Computed values

* O-site F dopant in amorphous InGaZnO (In/Ga/Zn = 1/3/2), at an O site originally bonded to Ga at 1.89 Å, Zn at 1.99 Å, Zn at 1.99 Å, Zn at 2.00 Å: HSE06 (relaxed in HSE06) (remark: a learned potential made the glass; not checked against measurements; one site in one model; one of its charges may have a lower form; the ion has left its site, so it's more like an interstitial near a neutral vacancy; includes a lasting rearrangement of the glass) charge-state transition level (+1/-1) under the CBM -0.69 eV
* interstitial hydrogen in amorphous indium silicon oxide (In:Si = 5:1), 155-atom sample no. 2: HSE06 (relaxed in HSE06) (remark: a learned potential made the glass; not checked against measurements; the RPA puts such levels lower in energy) charge transition level ε(+1/-1) below the CBM using the lowest-energy site of each charge state (-1 state restricted to the hydride) -0.93 eV, +1/-1 transition level depth below the conduction band edge, from the global-minimum site of each charge state -0.50 eV
* F on O's site in amorphous Ga-Zn oxide (Ga:Zn = 5:1), at an O site originally bonded to Ga at 1.86 Å, Ga at 1.86 Å, Ga at 1.95 Å: HSE06 (remark: a learned potential made the glass; not checked against measurements; one site in one model; one of its charges may have a lower form) charge-state transition level (+1/-1) under the CBM 0.26 eV
* ζ-Nb$_2$O$_5$, Ta$_{i}$: DD-RSH-CAM (remark: a lower state may be missing; spin-orbit coupling matters here, and is left out; less sure for a partly filled d or f shell; a charge may not be stable; the guest may have taken a host atom's site; this method missed its lab check) charge-state transition level (+3/+2) under the CBM 0.71 eV
* nitrogen substituting for oxygen in amorphous gallium zinc oxide with Ga:Zn = 1:1, at an O site originally bonded to Ga at 1.86 Å, Ga at 1.87 Å, Zn at 1.93 Å: r2SCAN (remark: a learned potential made the glass; not checked against measurements, and a related check on crystals missed; a single hole may be bound too weakly; one site in one model; the holes would rather be in the valence band) charge-state transition level (+1/0) under the CBM 2.01 eV, charge-state transition level (+1/0) referenced to the VBM -0.12 eV
* O-site Cl dopant in low-density a-InGaZnO$_4$ (5.53 g/cc), at an O site originally bonded to Zn at 2.07 Å, In at 2.09 Å, In at 2.15 Å, Zn at 2.17 Å: HISS (remark: a learned potential made the glass; not checked against measurements; one site in one model; one of its charges may have a lower form; includes a lasting rearrangement of the glass) charge-state transition level (+1/-1) under the CBM -0.25 eV
* intact O$_2$ molecule in the interstitial space of amorphous In–Ga–Zn oxide (In/Ga/Zn = 5/1/3), at a site beside a void where it rests at charge 0 as a triplet O2 molecule, with O bonded to Zn at 2.18 Å, Zn at 2.28 Å, and O bonded to In at 2.60 Å: HISS (remark: a learned potential made the glass; not checked against measurements, and a related check on crystals missed; one site in one model) charge-state transition level (-1/-2) under the CBM 0.58 eV
* nitrogen substituting for oxygen in amorphous indium gallium oxide with In:Ga = 1:5, mean over sites: r2SCAN (remark: a learned potential made the glass; not checked against measurements, and a related check on crystals missed; a single hole may be bound too weakly) charge-state transition level (+1/0) under the CBM 1.19 eV, charge-state transition level (0/-1) under the CBM 0.81 eV, charge-state transition level (+1/0) referenced to the VBM 0.84 eV, charge-state transition level (0/-1) referenced to the VBM 1.22 eV